Q: What does r2SCAN meta-GGA give for tetragonal MgTi₃V₂Si₂O₁₆ (P4̄)?
A: The volume is 21.7 Å³ per atom.

Task: estimate the r²SCAN+U (on a learned potential's structures, which DFT didn't relax again where its forces were small, with any size correction from that potential's own relaxations) result for orthorhombic LaFeO₃ (ion: O, by: vacancy, directions: 3).
Answer: migration barrier for O by vacancies in all three directions 0.56 eV

Q: What does r²SCAN+rVV10 give for monoclinic Hg₂Al₄GeSiAs₈ (Pm)?
A: The volume is 23.4 Å³ per atom.

Q: What does r²SCAN+rVV10 give for rhombohedral AlSbO₃ (R3̄)?
A: The shear modulus is 35 GPa and the Young's modulus is 85 GPa.

Task: estimate the HSE06 hybrid DFT result for orthorhombic Cs₄In₃AlSi₂P₈ (P222).
Answer: computed least direct gap 2.15 eV

Q: What does RPBE give for the (010) facet of orthorhombic PdPtIn₂ (Cmcm) (slab: large)?
A: The adsorption energy of H by RPBE is 0.04 eV, the adsorption energy of S by RPBE is -0.31 eV and the adsorption energy of H less that of S by RPBE is 0.35 eV.

Task: estimate the r2SCAN meta-GGA result for YNi3 (P-4m2).
Answer: bulk modulus 138 GPa

Q: What does HSE06 hybrid DFT give for orthorhombic ordered Sn₀.₁₂₅Si₀.₈₇₅ (Cmcm)?
A: The computed band gap is 0.00 eV.